Compound; Space group; System; Theory; Remark; Result
pristine hexagonal La2O3(0001); -; "Si atom (in Cl3Si; bonded to 3 Cl, and to O of the surface) of reacted SiCl4 (split into Cl3Si (on La and O) and Cl (on La)), at a coverage of 0.83/nm²"; PBEsol ΔSCF on r2SCAN+rVV10 geometries; "not checked against measurements; other products may be lower; a little less sure, as it converged slowly"; core-level Si 2p3/2 binding-energy shift (relative to Si bonded to 4 Cl in gaseous SiCl4) -2.05 eV
bixbyite In2O3; Ia-3; Mg on In's site next to N on O's site, charge +1, C1 symmetry, local vibrational mode: the 2nd highest of 2, in a phonon gap; PBEsol at r2SCAN's lattice; "its lab check passed, but had no case like this; may lie within the host's longitudinal optical band"; harmonic wavenumber 261 cm-1
HZO; Pc; (V_O + Sc_Hf) complex, O site, 2 Hf + 1 Zr neighbours at a mean 2.11 Å, net moment 0 μB at charge +1 and 1 μB at charge 0; r2SCAN meta-GGA; this method missed its lab check; "transition level above valence band (+1/0) 3.25 eV; transition level below conduction band (+1/0) 1.22 eV"
GaN(0001) with θ(F) = 3/4 ML, 1 ML being one per top Ga; -; recoil ejection of F from the surface, F atom 0.50 Å below the topmost atom, with 2 F-Ga bonds to the surface, recoil along the outward surface normal, 1.05 nm² cell, 0 K; r2SCAN molecular dynamics; "not checked against measurements; the fragment may still share charge with the slab where its flight was stopped; from the kinematics of one elastic head-on hit from behind, so not a sputtering threshold"; "minimum He ion energy to give the threshold recoil 10.7 eV; minimum Ne ion energy to give the threshold recoil 6.16 eV; minimum Ar ion energy to give the threshold recoil 7.05 eV; minimum Kr ion energy to give the threshold recoil 10.2 eV; minimum Xe ion energy to give the threshold recoil 13.9 eV; minimum electron energy to give the threshold recoil 50.8 keV"
8-formula-unit BaTiO3 perovskite supercell with 1 Bi substituted for Ba and 1 Sc for Ti; -; one stress-free quasi-random supercell, space group: R3m, pseudocubic axes: a ≤ b ≤ c, single domain, temperature: 0 K, strain: fixed; GGA-PBEsol; "the same calculation in r2SCAN+rVV10 missed its lab check; the cell is polar, so this may be a frozen ferroelectric's response"; "permittivity between fields of ±1 MV/cm (along c) 52.4; polarization induced by 1 MV/cm (along c, in the stiffer sense) 4.15 μC/cm²; energy density stored at 1 MV/cm (along c, in the stiffer sense) 2.03 J/cm³; polarization induced by 1 MV/cm (along c, in the softer sense) 4.96 μC/cm²; energy density stored at 1 MV/cm (along c, in the softer sense) 2.59 J/cm³"
subsurface H_i in Cu(100); -; weakest-bound H at 10.2 atoms/nm² (6/cell), most stable site at 2.15–4.3 Å depth, others still adsorbed; rev-vdW-DF2; metastable, as a structure with another adatom moved lies lower; "largest displacement of a host atom (in the cell, from all its H atoms together) 0.17 Å; strain energy of the host lattice (in the cell, from all its H atoms together) 0.24 eV"
gaseous Bi(OMe)3; -; name: trimethoxobismuth; binary-encounter-Bethe (BEB) theory on Hartree-Fock orbitals with an ωB97M-V threshold; this method missed its lab check; peak total electron-impact ionization cross section 17.1 Å²
Ni interstitial in a-SiOCN with 11% H; -; in charge state +1, EF = (E_VBM + E_CBM)/2, averaged over the most favourable site per cell; HSE06 on r2SCAN geometries; "not checked against measurements; the glass is a bond-switching model"; solution energy (against a free Ni atom) -1.92 eV
amorphous In-Ga-Zn-O (In:Ga:Zn = 3:1:1); -; random atom, defectless; HSE06 ΔSCF on r2SCAN geometries; "not checked against measurements; a learned potential made the glass"; "core-level In 3d binding-energy shift (relative to its element's mean in the defect-free film, mean over 16 sites) 0.02 eV; core-level In 3d binding-energy shift (relative to its element's mean in the defect-free film, lowest of 16 sites) -0.37 eV; core-level In 3d binding-energy shift (relative to its element's mean in the defect-free film, highest of 16 sites) 0.46 eV; scatter (1σ) of the core-level In 3d binding-energy shift (over 16 sites) 0.26 eV; core-level In 3d binding-energy shift (relative to its element's mean in the defect-free film, mean over the 9 sites where it's bonded to 5 O) 0.15 eV; core-level In 3d binding-energy shift (relative to its element's mean in the defect-free film, mean over the 7 sites where it's bonded to 6 O) -0.13 eV"
α-aluminum oxide; R-3c; (Ga_Al + Ga_Al) complex, charge -1, spin 1/2, about C1 symmetry, nucleus: O with 3 Al at 1.81 to 1.93 Å, 2.27 Å from the atom with the most spin; HSE06 hybrid DFT; this charge is never the stable one; "principal ¹⁷O hyperfine value (smallest in size) -53.2 MHz; principal ¹⁷O hyperfine value (middle in size) -53.3 MHz; principal ¹⁷O hyperfine value (largest in size) -70.7 MHz; core-polarization part of the isotropic ¹⁷O hyperfine coupling 3.65 MHz"
reaction Hf(N(CH3)2)3(NH)* → Hf(N(CH3)2)2(NH)* + N(CH3)2* on Hf/N-terminated HfN(100); -; -; RPBE//rev-vdW-DF2; this method puts whole depositions too far uphill; reaction energy (each species adsorbed separately) 0.55 eV
amorphous In-Ga-Zn oxide (In:Ga:Zn = 1:4:1); -; O atom (bonded to 1 In and 2 Ga at 1.84 to 2.20 Å), defect-free, quenched sample 7; LAK on r2SCAN geometries; "such values missed their lab check; a learned potential made the glass"; quadrupole coupling C_Q of ¹⁷O 4.95 MHz
fluorinated m-HfO2(001) with 7.6 bridging F/nm²; -; "surface Hf atom (bonded to 4 O and 2 F, and to Cl of the adsorbate; 0.9 Å below the adsorbate-free surface's top heavy atom) beside reacted HCl (split into Cl (on Hf) and H (on O)), at a coverage of 0.95/nm²"; r2SCAN ΔSCF on r2SCAN+rVV10 geometries; "its lab check passed, but had no case like this; one of several forms of this termination; the surface is metastable, as it has a lower form; other products may be lower; less sure for a transition metal in a compound"; "core-level Hf 4f7/2 binding-energy shift (relative to the substrate's own line) 0.49 eV; initial-state part of the Hf 4f7/2 shift (relative to the substrate's own line) 0.24 eV; final-state (screening) part of the Hf 4f7/2 shift (relative to the substrate's own line) 0.25 eV"
copper dialuminide; I4/mcm; randomly distributed substitutional Mo on Al sites, 11.9 defects per 100 lattice sites, i.e. 18% of the Al sublattice; GGA-PBEsol; a cell changed shape, which a film might not allow; "density 5.54 g/cm³; volume change from the perfect crystal with as many sites (uncertain by 0.5 points or more) -2.0 %"
the reaction HCOOH* → HCOO* + H* on Ru(0001) precovered with 1.3 (Cp) per nm²; -; 1.59 nm² cell; harmonic transition-state theory on RPBE//rev-vdW-DF2; -; "log10 of the forward rate constant in s⁻¹ (200 °C) 12.1; log10 of the forward rate constant in s⁻¹ (300 °C) 12.3; log10 of the forward rate constant in s⁻¹ (400 °C) 12.5; log10 of the backward rate constant in s⁻¹ (300 °C, per site at unit coverages) 3.4"
chlorine incorporated in place of oxygen in an amorphous Ga-Zn-O network (Ga-to-Zn ratio of 1 to 5); -; site: O, original coordination: 4 Zn (1.82, 2.05, 2.12, 2.18 Å); HISS; "a learned potential made the glass; not checked against measurements; one site in one model; one of its charges may have a lower form; includes a lasting rearrangement of the glass"; transition level below conduction band (+1/-1) -0.44 eV